With RPBE, we obtain for Ru self-interstitial diffusion along the Σ5(210)[001] symmetric tilt grain boundary of CsCl-type RuAl (remark: not checked against measurements; the defect's lowest form includes an antisite, and might come apart) an E_seg relative to the same defect in bulk RuAl (negative = bound) of -2.76 eV.